Computed values

* rutile TiO2 codoped with 1 Sr_Ti and 2 Ta_Ti per 16 f.u., stress-free P1 phase, most stable arrangement tested, ideal rutile frame with a ≤ b, single-domain state at fixed strain and 0 K: DFT-LDA (remark: the same calculation in r2SCAN+rVV10 missed its lab check; the rutile cell can't hold a distortion that may lower it; the cell is polar, so this may be a frozen ferroelectric's response; undoped rutile TiO2 comes out much too soft) avg. static dielectric constant κ 195, εs along a 170, static relative permittivity along the b axis 191, c-axis static κ 225